beta-strontium cyanamide was studied in G₀W₀@r²SCAN (with r²SCAN's spin-orbit coupling added), where its calculated direct bandgap Eg,dir (G0W0 with SOC) equals 6.48 eV and its calculated ΔEg (direct minus fundamental, SOC-corrected G0W0) equals 0.98 eV.
Within G₀W₀@r²SCAN (with r²SCAN's spin-orbit coupling added), polar orthorhombic hafnia in Pca21 is found to have a calculated direct bandgap Eg,dir (G0W0 with SOC) of 6.76 eV and a calculated ΔEg (direct minus fundamental, SOC-corrected G0W0) of 0.29 eV.
Within G₀W₀@r²SCAN (with r²SCAN's spin-orbit coupling added), orthorhombic BiInSe in Pnma is found to have a calculated direct bandgap Eg,dir (G0W0 with SOC) of 0.73 eV and a calculated ΔEg (direct minus fundamental, SOC-corrected G0W0) of 0.06 eV.
tetragonal ZnCN2 (zinc cyanamide) in I-42d was studied in G₀W₀@r²SCAN (with r²SCAN's spin-orbit coupling added), where its calculated direct bandgap Eg,dir (G0W0 with SOC) equals 6.06 eV and its calculated ΔEg (direct minus fundamental, SOC-corrected G0W0) equals 0.43 eV.
Within G₀W₀@r²SCAN (with r²SCAN's spin-orbit coupling added), La2S3 in P21/m is found to have a calculated direct bandgap Eg,dir (G0W0 with SOC) of 2.48 eV and a calculated ΔEg (direct minus fundamental, SOC-corrected G0W0) of 0.00 eV.
Within G₀W₀@r²SCAN (with r²SCAN's spin-orbit coupling added), CaTeO4 in Pbcn is found to have a calculated direct bandgap Eg,dir (G0W0 with SOC) of 5.41 eV and a calculated ΔEg (direct minus fundamental, SOC-corrected G0W0) of 0.00 eV.
AlSe in R3m was studied in G₀W₀@r²SCAN (with r²SCAN's spin-orbit coupling added), where its calculated direct bandgap Eg,dir (G0W0 with SOC) equals 3.49 eV and its calculated ΔEg (direct minus fundamental, SOC-corrected G0W0) equals 1.08 eV.
orthorhombic Mg2GeSiN4 in Pmn21 was studied in G₀W₀@r²SCAN (with r²SCAN's spin-orbit coupling added), where its calculated direct bandgap Eg,dir (G0W0 with SOC) equals 4.54 eV and its calculated ΔEg (direct minus fundamental, SOC-corrected G0W0) equals 0.00 eV.
hexagonal Ga2TeSe in P-6m2 was studied in G₀W₀@r²SCAN (with r²SCAN's spin-orbit coupling added), where its calculated direct bandgap Eg,dir (G0W0 with SOC) equals 1.13 eV and its calculated ΔEg (direct minus fundamental, SOC-corrected G0W0) equals 0.00 eV.
Within G₀W₀@r²SCAN (with r²SCAN's spin-orbit coupling added), rhombohedral Ba4SnO6 in R-3c is found to have a calculated direct bandgap Eg,dir (G0W0 with SOC) of 4.52 eV and a calculated ΔEg (direct minus fundamental, SOC-corrected G0W0) of 0.00 eV.
hexagonal Ba3Ir(CN)3 in P63/m was studied in G₀W₀@r²SCAN (with r²SCAN's spin-orbit coupling added), where its calculated direct bandgap Eg,dir (G0W0 with SOC) equals 2.08 eV and its calculated ΔEg (direct minus fundamental, SOC-corrected G0W0) equals 0.58 eV.
Within G₀W₀@r²SCAN (with r²SCAN's spin-orbit coupling added), double perovskite Ba2ScSbO6 is found to have a calculated direct bandgap Eg,dir (G0W0 with SOC) of 6.07 eV and a calculated ΔEg (direct minus fundamental, SOC-corrected G0W0) of 0.00 eV.